Simulation summary

r2SCAN+rVV10 gives the reaction H(surface) + HF(g) → F(surface) + H2(g) on Si0.5Ge0.5(100)-(2×1), with one H on each dimer atom, after replacing 3.3 H per nm² by F (1.23 nm² cell) (remark: this method missed its lab check on metals; one random arrangement of the alloy) a coverage-averaged reaction energy, 0 → this coverage of -1.03 eV and an average reaction energy from 1.6 per nm² to this coverage of -1.02 eV. r2SCAN+rVV10 predicts that ZrO2 with the monoclinic P21/c structure and dual cation substitution by Ca (3.12%) and Ta (6.25%) (fully relaxed Zr29Ta2CaO64 supercell, one special quasi-random structure) (remark: not checked against measurements) has an average high-frequency dielectric constant ε_∞ of 4.90. DD-r2SCAN gives Os on Ga's site in InGaZnO4 (space group P2/m) (with its cations ordered, in its lowest form at each charge) (remark: the supercell may bias an open shell's anisotropy; not checked against measurements) a lowest principal value of the force dipole tensor at defect charge q = +2, Fermi level at the top of the valence band (positive when it dilates the crystal) of 6.7 eV, an intermediate principal component of the defect elastic dipole in charge state +2, Fermi energy at the valence-band maximum, positive for a defect that expands the host of 8.6 eV and a highest principal component of the elastic dipole tensor, P_max (charge state +2, Fermi level at the valence band maximum, positive for expansion of the host) of 15.9 eV. r2SCAN+rVV10 gives a free-standing (100) film of 6 cation layers cut from monoclinic (P21/c) Hf0.5Zr0.5O2 (Hf and Zr in alternate planes, in-plane lattice relaxed, with areas as cut, bare) (remark: not checked against measurements) a surface energy σ (mean of both faces) of 2.06 J/m^2, an E − E(bulk monoclinic P21/c) of 588.2 meV per cation and a vacuum-level difference ΔE_vac between the two sides (absolute value) of 0.00 eV. HSE06 gives O-site P (PO) in α-Al2O3 (space group R-3c) (ground-state structure at each charge state q) (remark: the supercell may bias an open shell's anisotropy; not checked against measurements) a CTL (+1/0) referenced to the valence band edge, cell volume changed hydrostatically by -1.5% of 3.695 eV, a CTL (+1/0) referenced to the valence band edge, cell volume changed hydrostatically by +1.5% of 3.677 eV, a defect level E(+1/0) − E_v, (001) biaxial strain of -2% of 3.592 eV, a defect level E(+1/0) − E_v, (001) biaxial strain of +2% of 3.553 eV, a thermodynamic transition level (+1/0) relative to the valence band maximum, uniaxial stress along [100] giving -1% strain, energetically preferred orientation of 3.686 eV and a thermodynamic transition level (+1/0) relative to the valence band maximum, uniaxial stress along [100] giving +1% strain, energetically preferred orientation of 3.662 eV. B3LYP-D4/C-PCM predicts that the second activated complex formed when an aqueous HF2⁻ ion cleaves the silicon–oxygen bond of the SiO2 model compound Si(OH)3-OSiH3 (no further explicit waters, etchant at 1 mol/L, associative path; at this point: Si-O breaks and H transfer) has an interatomic distance r(Si-O) for the bond to the departing group of 2.163 Å and an abs(ν_imag) of 197 cm⁻¹. ωB97M-V/SMD//B3LYP-D4 gives the second intermediate in the aqueous cleavage of the Si-Si bond of Si(GeH3)2(OH)-SiH3 (a cluster model of SiGe) by HF2⁻ (3 further explicit waters, etchant at 1 mol/L, associative path; at this point: with the bond broken and a new group on the center) an IAO partial charge of the central Si of 1.17 e, an intrinsic atomic orbital (IAO) charge of the departing silicon of -0.21 e and a Si-F WBO (newly formed bond) of 0.58. r2SCAN+rVV10 predicts that the reaction Cl(g) → Cl(surface) on Cl-covered Ge(100) at 3.1 Cl atoms/nm², starting from the clean p(2×2) buckled-dimer surface (periodic surface cell, 1.28 nm² in area) (remark: this method missed its lab check on metals) has a coverage-averaged reaction energy, 0 → this coverage of -3.57 eV. ωB97M-V/SMD//B3LYP-D4 gives the aqueous oxidation of the Si-Si bond of SiH(GeH3)2-SiH3 (a cluster model of SiGe) by HO2⁻ (3 further explicit waters, etchant at 1 mol/L, multistep oxidation) (remark: this method missed its lab check; the change with temperature is unreliable) a Gibbs energy of activation at 80 °C taken as the largest increase from the reactants or any preceding minimum of 65.9 kJ/mol and a log10(k_Eyring/s⁻¹) per bond at 80 °C with 1 mol/L etchant of 3.1. scalar-relativistic r2SCAN predicts that an isolated neutral Fe–As atom pair (spin-polarized (unrestricted), lowest state found) has a ⟨S²⟩ at 2 Å of 8.86. r2SCAN+rVV10//rev-vdW-DF2 predicts that the reaction SiH4* → SiH3* + H* on Si-terminated C54-TiSi2(111) precovered with 7.3 Cl per nm² (1.36 nm² cell) (remark: not checked against measurements; the surface itself rearranges; the layer rearranges into a lower form than its reference; an adsorbed state may be short-lived; the layer has a lower arrangement that the search missed; may include a further rebuilding of the surface) has a ΔE_rxn (species adsorbed separately) of -0.63 eV. r2SCAN + a Boltzmann size-effect model gives ZrCo2Si2 (space group I4/mmm) ((111) top surface, current in that plane and perpendicular to [1-10], single crystal with fully diffuse surfaces) (remark: not checked against measurements; its bulk resistivity comes from a calculation that missed its lab check) a resistivity of a 5 nm wide square wire at 295 K of 23.4 micro-ohm cm, a resistivity of a 10 nm wide square wire at 295 K of 15.6 micro-ohm cm and a resistivity of a 20 nm wide square wire at 295 K of 11.7 micro-ohm cm. LAK on r2SCAN geometries gives an O atom (bonded to 4 Zn at 1.95 to 2.03 Å) in amorphous In-Zn oxide (In:Zn = 1:2) (defect-free, quenched sample 2) (remark: such values missed their lab check; a learned potential made the glass) a ¹⁷O NMR quadrupolar coupling parameter C_Q of 2.31 MHz. PBEsol gives the band of the Si-H stretch of SiH bonded to three C (one mode per cell) at the reacting site before the step H* + H* → H2(g) (at an atom of a step's edge and the lower terrace's nearest (C-H and Si-H); with very narrow terraces) on H-covered 4H-SiC(0001) with bilayer steps (2.6 nm² cell) a harmonic vibrational wavenumber ν̃ of 2095 cm⁻¹. r2SCAN with spin–orbit coupling + Boltzmann transport with a constant mean free path predicts that rhombohedral HgTaS2 (space group R-3m) (after r2SCAN structural relaxation) (remark: not checked against measurements; without dispersion, so weakly bound layers or chains may lie too far apart; the lattice has imaginary phonons at 295 K in one or more functionals) has a three-axis average of the transverse orbital MR at a field-mean free path product of 100 T nm of 0.68 %, a three-axis average of the transverse orbital MR at a field-mean free path product of 1000 T nm of 29 %, a longitudinal Lorentz-force magnetoresistance Δρ/ρ_0 (three-axis mean, B × mean free path = 100 T nm) of 0.30 % and a longitudinal Lorentz-force magnetoresistance Δρ/ρ_0 (three-axis mean, B × mean free path = 1000 T nm) of 14 %. LDA gives polar orthorhombic (Pca21) HfO2 with Sr on 3.12% of the cation sites and compensating vacancies on 1.56% of the O sites ((001) film at +3% biaxial strain, one quasi-random Hf31SrO63 cell, single domain, axis 1 the long one and 3 along the polarization as counted from fluorite) (remark: not checked against measurements) an elastic modulus C11 of 223 GPa, an elastic modulus C22 of 346 GPa, an elastic modulus C33 of 330 GPa, an elastic modulus C23 of 100 GPa, an elastic modulus C13 of 67 GPa and an elastic modulus C12 of 55 GPa. HSE06 gives Si-site B (BSi) in zircon-type HfSiO4 (Δμ_i = 0 for all elements, relative to the elemental phases) (remark: not checked against measurements) a formation energy for E_F in the middle of the band gap of 1.99 eV, a favoured charge state with the Fermi energy at the middle of the band gap of -1 e, a ΔE_f(q = +2) with the Fermi energy at the VBM of 2.94 eV, a ΔE_f(q = +1) with the Fermi energy at the VBM of 3.38 eV, a ΔE_f(q = 0) with the Fermi energy at the VBM of 4.43 eV and a ΔE_f(q = -1) with the Fermi energy at the VBM of 5.60 eV. scalar-relativistic CCSD(T) gives an isolated neutral Li–B atom pair (lowest electronic state found, head-on collision, vs. center-of-mass energy) (remark: not checked against measurements) a distance of closest approach at 1000 eV of 0.1211 Å and a distance of closest approach at 3000 eV of 0.0539 Å. rev-vdW-DF2 predicts that Ta(NH3)Br* → TaBr* + NH3* on the N-terminated ε-TaN(10-11) surface (remark: this method puts whole depositions too far uphill) has a ΔE_rxn (species adsorbed separately) of -0.38 eV. r2SCAN+rVV10 gives the band of the O-H stretch of hydrogen-bonded OH bonded to Si (the higher in wavenumber of 2 such; one mode per cell) at the reacting site before the step O-H* + O-SiCl3* → (O)2SiCl2* + HCl (earlier: SiCl4 binds at O-H and loses Cl as HCl) on amorphous SiO2 surface carrying 4.1 × 10¹⁴ OH/cm² (computational cell 1.5 nm² in area) (remark: such values missed their lab check in r2SCAN+rVV10; one small patch, and a learned potential made the glass; rough for a hydrogen-bonded group) an anharmonic frequency (Morse estimate) of 3549 cm⁻¹. rev-vdW-DF2 predicts that the band of the antisymmetric C-H stretch of CH3 bonded to three Ru (one mode per cell) at the reacting site before the step Me* + H* → CH4 (earlier: CH4 dissociates at a bond to H) on pristine Ru(0001) (computational cell 1.0 nm² in area) (remark: such values missed their lab check in r2SCAN+rVV10) has a harmonic vibrational wavenumber ν̃ of 2707 cm⁻¹. B3LYP-D4/C-PCM predicts that the first transition state in the aqueous cleavage of the Si-N bond of Si(NH2)2-NH in the ring Si(NH2)2NH(SiH2NH)2 (a cluster model of silicon nitride) by water (helped by H3PO4) (3 further explicit waters, etchant at 1 mol/L, associative path; at this point: Si-O forms) has an interatomic distance r(Si-N) for the bond to the departing group of 1.714 Å, an abs(ν_imag) of 84 cm⁻¹, a r(Si–O, forming) of 2.297 Å and an angle between the incoming and leaving groups at the reaction center of 87 deg. r2SCAN+rVV10 with PBEsol's Born charges and ε∞ predicts that rutile TiO2 with 4 interstitial H and 1 Ti vacancy in 8 formula units (lowest in energy of the configurations sampled, zero-stress P1 structure, undistorted rutile axes a ≤ b, monodomain at 0 K with strain held fixed) (remark: this method missed its lab check; undoped rutile TiO2 comes out much too soft) has a b-axis large-signal dielectric constant κ for a ±1 MV/cm field swing of 82.7, a polarisation response to a 1 MV/cm field along b, in the less polarisable sense of 6.30 μC/cm2, a stored energy density at 1 MV/cm along the b axis for the stiffer field polarity of 3.01 J/cm³, a P(1 MV/cm) − P(0) along the softer sense of b of 8.17 μC/cm2 and a stored energy density U under an electric field of 1 MV/cm in the more polarizable sense along b of 4.21 J/cm³. r2SCAN+rVV10 gives an O dangling bond (backed by one Hf) with added H near the interface of amorphous HfO2 on monolayer WSe2 (1.3 Å into the amorphous HfO2 from interface 1) (remark: one site in one model; this method missed its lab check) a r(O-H) at charge 0 of 0.974 Å, a ν̃_harm(O-H), charge state 0 of 3528 cm⁻¹, an anharmonic oxygen-hydrogen stretching wavenumber, charge 0 of 3256 cm⁻¹, a harmonic ν(O-D) at q = 0 of 2568 cm⁻¹ and an anharmonic O-D stretching frequency, charge state 0 of 2426 cm⁻¹.